Calculated properties

r2SCAN run on Pd4Ag3 [I4/mmm] finished: D(E) averaged from about 0.2 eV below to about 0.2 eV above EF = 0.684 states/eV per atom
r2SCAN run on NbRu2Al [Fm-3m], -0.8% uniaxial strain along [001] finished: D(E) averaged from about 0.2 eV below to about 0.2 eV above EF = 0.047 states/eV per atom, energy relative to the unstrained structure = 1.077 meV atom⁻¹, tension-positive uniaxial stress = -2.972 GPa
rev-vdW-DF2 run on Ta5V [P4/mmm], +3% [110] uniaxial strain finished: D(E) averaged from about 0.2 eV below to about 0.2 eV above EF = 1.457 states/eV per atom, energy relative to the unstrained structure = 8.011 meV atom⁻¹, tension-positive uniaxial stress = 4.688 GPa
PBEsol+SOC run on Hf4PtRh [P4/mmm] finished: D(E) averaged from about 0.2 eV below to about 0.2 eV above EF = 0.700 states/eV per atom
optB88-vdW run on Cd4Cu [I4/mmm], constrained to the Au4Cu lattice finished: D(E) averaged from about 0.2 eV below to about 0.2 eV above EF = 0.289 states/eV per atom
WC run on BaCaMg [I4mm], +2% isotropic strain within the (110) plane (remark: doubtful: it relaxed to a cell whose proportions differ from the given one's by over 8%) finished: D(E) averaged from about 0.2 eV below to about 0.2 eV above EF = 0.893 states/eV per atom, ⟨vF⟩ = 3.723 10⁵ m/s, energy relative to the unstrained structure = 4.068 meV atom⁻¹, average in-plane stress (tensile positive) = 0.849 GPa
PBEsol run on Ba2Pd3Ga [Pmm2], constrained to the Ba2Au3Ga lattice finished: D(E) averaged from about 0.2 eV below to about 0.2 eV above EF = 0.457 states/eV per atom
r2SCAN run on Ti2RuAl5 [Cmmm] finished: D(E) averaged from about 0.2 eV below to about 0.2 eV above EF = 0.609 states/eV per atom
HSE06 run on NbRu3 [P6_3/mmc] finished: D(E) averaged from about 0.2 eV below to about 0.2 eV above EF = 0.858 states/eV per atom
HSE06 run on NbIrAl2 [P4/mmm] finished: D(E) averaged from about 0.2 eV below to about 0.2 eV above EF = 0.208 states/eV per atom, ⟨vF⟩ = 9.199 10⁵ m/s
HSE06 run on Zr2Hf2CoIrSi4 [C222] finished: D(E) averaged from about 0.2 eV below to about 0.2 eV above EF = 0.384 states/eV per atom, spin polarisation in the vicinity of the Fermi level = 14.89 %, maximum atom-resolved spin moment = 1.810 μB
TM run on Cu2GeS3 [Imm2] finished: D(E) averaged from about 0.2 eV below to about 0.2 eV above EF = 0.076 states/eV per atom